According to r2SCAN, In3Al2GaN6 [P31m] has an atomic volume of 13.1 Å³ per atom.
Experimentally, ZnO (P63mc) has a = 3.25, c = 5.21 Å. According to PBEsol, wurtzite ZnO [P63mc] has a lattice parameter along the a axis of 3.237 Å and a c of 5.225 Å.
According to r2SCAN, a neutral vacancy on the Rb sublattice in RbO3Cl [R3m] (35-atom cell) has a total magnetic moment per cell of 1 Bohr magnetons and a largest atomic spin magnetic moment of 0.038 Bohr magnetons.
According to WC, ordered W0.5Mo0.5Si2 [P4/mmm] has a N(E) within ~0.4 eV of EF of 0.129 states/eV per atom.
According to PBE, ordered Ba0.5Sr0.5Al3.5Ga0.5 [Cm] has an average nearest-neighbor distance around Ga (CN = 4) of 2.681 Å and an average nearest-neighbor distance around Al (CN = 4) of 2.698 Å.
According to HSEsol, the (11-20) face of InAlO3 [R3m] (9.8 Å film) has a calculated min. direct gap of 2.767 eV.
At the r2SCAN level, the (100) face of ordered CdS0.6Se0.4 [I-4m2] (8.4 Å film) shows a mean NN distance of 2.528 Å, a separation of the film's two opposite outermost atomic planes of 6.942 Å and a separation of the closest pair of atoms of 2.481 Å.
At the PBEsol level, the (100) face of ZrNiGe2 [Pmn21] (5.9 Å film) (remark: doubtful: it includes the strain energy of another functional's geometry) shows a surface formation energy of 1.49 J/m^2.
At the PBEsol level, the (10-11) surface of FePt2Ni2 [R-3m] (4.6 Å film) shows a mean NN distance of 2.381 Å, a separation of the film's two opposite outermost atomic planes of 3.399 Å and a separation of the closest pair of atoms of 2.348 Å.
According to r2SCAN, C incorporated on the B sublattice (site 1 of 2) in YSc3B8 [P6/mmm] (1 in 16) has a N(E) within ~0.4 eV of EF of 0.269 states/eV per atom.
According to PBE+D3(BJ), WSTe [R3m] has an atomic volume of 20.3 Å³ per atom.
At the PBEsol level, a (001) slab of TiSi2 (about 11 Å thick, with V for the outermost Ti) shows a vacuum work function of 4.14 eV.
At the PBE level, Hf incorporated on the Ti sublattice in TiAs [P63/mmc] (1 in 16) shows a lattice parameter along the a axis of 3.664 Å, a c of 12.13 Å, a mean dopant-site bond length (CN = 6) of 2.662 Å and a relative change in volume per atom of 1.026 %.
At the PBE+rVV10L level, Ge [P43212] shows a calculated min. direct gap of 0.267 eV.
According to PBE, P incorporated on the C sublattice in CSi7 [P-4m2] (1 in 4) (remark: doubtful) has a substitution energy of -2.12 eV.
At the r2SCAN level, MgAl2S4 [Fd-3m] shows a one-third of the trace of the high-frequency dielectric tensor of 5.076.